Formula, System, Theory, Remark, Shortest bond length W-W [Å], Longest bond length W-W [Å], Bond length W-O (to the adsorbate) [Å], Bond length W-N (to the adsorbate) [Å]
adsorbate-free W(110), "surface W atom (bonded to 10 W, and to O and N of the adsorbate; 0.1 Å above the adsorbate-free surface's top heavy atom) beside reacted N2O (split into N2 (on W) and O (on W)), coverage 0.88 per nm²", r²SCAN+rVV10, other products may be lower, 2.71, 3.21, 2.07, 2.09